Simulation summary

According to r²SCAN+D3(BJ)-ATM, HfIrRh2 [No. 123] has a mean density of states in a window of roughly ±0.4 eV centred on E_F of 0.784 states/eV per atom. At the PBEsol level, Ca2Zn3GaGe4 [No. 21] (remark: doubtful: it relaxed to a cell whose proportions differ from the given one's by over 8%) shows a mean density of states in a window of roughly ±0.4 eV centred on E_F of 0.238 states/eV per atom.